DFT results

second transition state of Ti-O bond breaking during aqueous etching of TiO2 with HBr (modeled by the Ti(OH)3-OTi(OH)3 cluster), 3 further explicit waters, etchant at 1 mol/L, its parts already together, a path on which the metal first binds the new group; at this point: Ti-O breaks by ωB97M-V/SMD//B3LYP-D4 -> q_IAO(central Ti) 1.31 e, q_IAO(leaving O) -0.77 e